Task: estimate the r2SCAN+rVV10 result for a shorted capacitor of wurtzite GaN (0001) between Pt(111) electrodes (8 cation planes thick, fcc Pt strained to fit the film, abrupt single-domain model) (remark: not checked against measurements).
Answer: minimum principal strain of the electrode matched to the film (tensile positive) -1.0 % and higher principal misfit strain in the electrode fitted to the film (+ tensile, − compressive) -1.0 %

Q: What does r2SCAN+rVV10 give for a short-circuited Au(111)/HfO2(001)/Au(111) capacitor with a polar Pca2_1 film (8 cation planes thick, fcc Au strained to fit the film, abrupt single-domain model, polarization counted from cubic fluorite) (remark: not checked against measurements)?
A: The minimum principal strain of the electrode matched to the film (tensile positive) is 3.4 % and the higher principal misfit strain in the electrode fitted to the film (+ tensile, − compressive) is 3.7 %.

Q: What does r2SCAN+rVV10 give for a short-circuited Mo(110)/Hf0.5Zr0.5O2(001)/Mo(110) capacitor with a polar Pca2_1 film (8 cation planes thick, ordered alloy, at +1% biaxial strain, bcc Mo strained to fit the film, abrupt single-domain model, polarization counted from cubic fluorite) (remark: not checked against measurements)?
A: The minimum principal strain of the electrode matched to the film (tensile positive) is 1.7 % and the higher principal misfit strain in the electrode fitted to the film (+ tensile, − compressive) is 3.6 %.

Task: estimate the r2SCAN+rVV10 result for a tetragonal P4mm PbTiO3(001) slab between two Ir-terminated IrAl(001) contacts held at the same potential (17 cation planes thick, ending in TiO2, CsCl-type IrAl strained to fit the film, abrupt single-domain model) (remark: not checked against measurements).
Answer: minimum principal strain of the electrode matched to the film (tensile positive) -8.3 % and higher principal misfit strain in the electrode fitted to the film (+ tensile, − compressive) -8.3 %

Task: estimate the r2SCAN+rVV10 result for a short-circuited V(110)/HfO2(001)/V(110) capacitor with a polar Pca2_1 film (8 cation planes thick, bcc V strained to fit the film, abrupt single-domain model, polarization counted from cubic fluorite) (remark: not checked against measurements).
Answer: minimum principal strain of the electrode matched to the film (tensile positive) 1.2 % and higher principal misfit strain in the electrode fitted to the film (+ tensile, − compressive) 3.0 %

Q: What does r2SCAN+rVV10 give for a tetragonal P4mm KNbO3(001) slab between two Rh-terminated RhAl(001) contacts held at the same potential (17 cation planes thick, ending in KO, CsCl-type RhAl strained to fit the film, abrupt single-domain model) (remark: not checked against measurements)?
A: The minimum principal strain of the electrode matched to the film (tensile positive) is -5.6 % and the higher principal misfit strain in the electrode fitted to the film (+ tensile, − compressive) is -5.6 %.

Q: What does r2SCAN+rVV10 give for a shorted GaN thin-film capacitor (wurtzite structure, (0001) orientation) with TiB2(0001) electrodes terminated by titanium (8 cation planes thick, AlB2-type TiB2 strained to fit the film, abrupt single-domain model) (remark: not checked against measurements)?
A: The minimum principal strain of the electrode matched to the film (tensile positive) is 5.2 % and the higher principal misfit strain in the electrode fitted to the film (+ tensile, − compressive) is 5.2 %.

Q: What does r2SCAN+rVV10 give for a short-circuited Pt(001)/PbTiO3(001)/Pt(001) capacitor with a tetragonal P4mm film (17 cation planes thick, ending in PbO, fcc Pt strained to fit the film, single domain) (remark: not checked against measurements)?
A: The minimum principal strain of the electrode matched to the film (tensile positive) is -1.4 % and the higher principal misfit strain in the electrode fitted to the film (+ tensile, − compressive) is -1.4 %.

Q: What does r2SCAN+rVV10 give for ferroelectric orthorhombic (Pca2_1) ZrO2(111) sandwiched between short-circuited Ir(111) electrodes (6 cation planes thick, fcc Ir strained to fit the film, abrupt single-domain model, polarization counted from cubic fluorite) (remark: not checked against measurements)?
A: The minimum principal strain of the electrode matched to the film (tensile positive) is -0.4 % and the higher principal misfit strain in the electrode fitted to the film (+ tensile, − compressive) is 2.3 %.

Q: What does r2SCAN+rVV10 give for a SrVO3/t-KNbO3 (P4mm)/SrVO3 (001) junction with SrO-terminated electrodes at zero bias (short circuit) (17 cation planes thick, ending in NbO2, cubic perovskite SrVO3 strained to fit the film, abrupt single-domain model) (remark: not checked against measurements)?
A: The minimum principal strain of the electrode matched to the film (tensile positive) is 3.9 % and the higher principal misfit strain in the electrode fitted to the film (+ tensile, − compressive) is 3.9 %.

Task: estimate the r2SCAN+rVV10 result for a shorted MIM capacitor with a wurtzite Al0.67Sc0.33N(0001) layer and SrNbO3(001) electrodes (SrO termination) (8 cation planes thick, ordered alloy with zigzag chains of the rarer cation, cubic perovskite SrNbO3 strained to fit the film, abrupt single-domain model) (remark: not checked against measurements).
Answer: minimum principal strain of the electrode matched to the film (tensile positive) -1.0 % and higher principal misfit strain in the electrode fitted to the film (+ tensile, − compressive) 3.4 %

Q: What does r2SCAN+rVV10 give for (001)-oriented polar orthorhombic Hf0.5Zr0.5O2 (space group Pca2_1) between short-circuited zirconium-terminated ZrN(111) electrodes (8 cation planes thick, ordered alloy, rock-salt ZrN strained to fit the film, abrupt single-domain model, polarization counted from cubic fluorite) (remark: not checked against measurements)?
A: The minimum principal strain of the electrode matched to the film (tensile positive) is -6.7 % and the higher principal misfit strain in the electrode fitted to the film (+ tensile, − compressive) is -6.4 %.

Q: What does r2SCAN+rVV10 give for a short-circuited Pt(111)/wurtzite Ga0.67Sc0.33N(0001)/Pt(111) capacitor (8 cation planes thick, ordered alloy with zigzag chains of the rarer cation, fcc Pt strained to fit the film, abrupt single-domain model) (remark: not checked against measurements)?
A: The minimum principal strain of the electrode matched to the film (tensile positive) is 2.9 % and the higher principal misfit strain in the electrode fitted to the film (+ tensile, − compressive) is 2.9 %.

Q: What does r2SCAN+rVV10 give for a shorted capacitor of polar (Pca21) Hf0.5Zr0.5O2 (001) between Co-ended CoSi2(001) electrodes (8 cation planes thick, ordered alloy, fluorite-type CoSi2 strained to fit the film, abrupt single-domain model, polarization counted from cubic fluorite) (remark: not checked against measurements)?
A: The minimum principal strain of the electrode matched to the film (tensile positive) is -5.1 % and the higher principal misfit strain in the electrode fitted to the film (+ tensile, − compressive) is -1.2 %.

Task: estimate the r2SCAN+rVV10 result for a short-circuited Mo(110)/wurtzite Al0.75Sc0.25N(0001)/Mo(110) capacitor (8 cation planes thick, ordered alloy with zigzag chains of the rarer cation, bcc Mo strained to fit the film, abrupt single-domain model) (remark: not checked against measurements).
Answer: minimum principal strain of the electrode matched to the film (tensile positive) -6.3 % and higher principal misfit strain in the electrode fitted to the film (+ tensile, − compressive) -0.1 %

Task: estimate the r2SCAN+rVV10 result for a shorted capacitor of tetragonal (P4mm) PbZr0.5Ti0.5O3 (001) between SrO-ended SrIrO3(001) electrodes (17 cation planes thick, ending in (Zr,Ti)O2, ordered alloy, cubic perovskite SrIrO3 strained to fit the film, abrupt single-domain model) (remark: not checked against measurements).
Answer: minimum principal strain of the electrode matched to the film (tensile positive) 0.7 % and higher principal misfit strain in the electrode fitted to the film (+ tensile, − compressive) 0.7 %

Task: estimate the r2SCAN+rVV10 result for a short-circuited Rh(111)/wurtzite GaN(0001)/Rh(111) capacitor (8 cation planes thick, fcc Rh strained to fit the film, abrupt single-domain model) (remark: not checked against measurements).
Answer: minimum principal strain of the electrode matched to the film (tensile positive) 2.7 % and higher principal misfit strain in the electrode fitted to the film (+ tensile, − compressive) 2.7 %

Q: What does r2SCAN+rVV10 give for (001)-oriented polar orthorhombic Hf0.5Zr0.5O2 (space group Pca2_1) between short-circuited carbon-terminated TiC(111) electrodes (8 cation planes thick, ordered alloy, rock-salt TiC strained to fit the film, single domain, polarization counted from cubic fluorite) (remark: not checked against measurements)?
A: The minimum principal strain of the electrode matched to the film (tensile positive) is -1.1 % and the higher principal misfit strain in the electrode fitted to the film (+ tensile, − compressive) is -0.8 %.

Q: What does r2SCAN+rVV10 give for a short-circuited Mo(111)/wurtzite Al0.86Sc0.14N(0001)/Mo(111) capacitor (8 cation planes thick, ordered alloy with zigzag chains of the rarer cation, bcc Mo strained to fit the film, abrupt single-domain model) (remark: not checked against measurements)?
A: The minimum principal strain of the electrode matched to the film (tensile positive) is -5.8 % and the higher principal misfit strain in the electrode fitted to the film (+ tensile, − compressive) is -5.5 %.

Task: estimate the r2SCAN+rVV10 result for the ZrN/Al0.67Sc0.33N/ZrN stack in short circuit ((0001)-oriented wurtzite film, N-terminated (111) electrodes) (8 cation planes thick, ordered alloy with zigzag chains of the rarer cation, rock-salt ZrN strained to fit the film, abrupt single-domain model) (remark: not checked against measurements).
Answer: minimum principal strain of the electrode matched to the film (tensile positive) 0.5 % and higher principal misfit strain in the electrode fitted to the film (+ tensile, − compressive) 1.0 %